Calculated properties

In4Al2PSb5 (P3m1) was studied in PBE0 (remark: doubtful: the run may have ended in a false, metastable or unconverged electronic or spin state), where its calculated bandgap equals 0.30 eV.

gold difluoride (Cmce, no. 64) (+2% uniaxial strain along [001]) was studied in HSE06+D3(BJ), where its average volume per atom equals 16.2 A^3/atom.

ZrPt2Ni (P4/mmm, no. 123) was studied in HSE06, where its frequency of the lowest Γ-point optical mode (negative values denote imaginary frequencies) equals 105.6 cm-1.

Within GW (G₀W₀@PBE), Mg3HgS4 (P-43m, no. 215) (at 2 GPa) is found to have a calculated bandgap of 3.33 eV.

Within r2SCAN+D3(BJ), HfTh2O3I6 (Cm) is found to have an avg. distance from Th to its 3 NNs of 2.353 angstrom and an avg. distance from Hf to its 3 NNs of 2.088 angstrom.

Within PBEsol, Zn2PtAg (P4/mmm, no. 123) is found to have a heat of formation of -0.32 eV/atom.

RbKNa2MgZn3P4 (Cm) was studied in LDA, where its electron effective mass equals 0.11 mₑ.

LiTiRhSi (F-43m, no. 216) was studied in PBEsol, where its heat of formation equals -0.83 eV/atom.

Ba2ZrGeO6 (P4/mmm, no. 123) was studied in rigid-ion Morse (force field), where its frequency of the lowest Γ-point optical mode (negative values denote imaginary frequencies) equals -150.3 cm-1.

Within BEEF-vdW, Sc3CoIn2 (P4/mmm, no. 123) is found to have an elastic tensor component C13 of 64.24 GPa, an elastic tensor component C33 of 95.14 GPa, an elastic tensor component C44 of 57.84 GPa, a maximum site-projected spin moment of 1.078 μB, a Hill-averaged Poisson ratio of 0.270 and a speed of sound (longitudinal, polycrystalline) of 4.696 km/s.

Be2HgZn3Te6 (P3m1, no. 156) was studied in MACE-MPA-0 (machine-learned potential), where its bulk modulus equals 51 GPa.

TiAs2O6F2 (P-3m1, no. 164) was studied in DD-RSH-CAM, where its calculated E_g^dir equals 6.639 eV.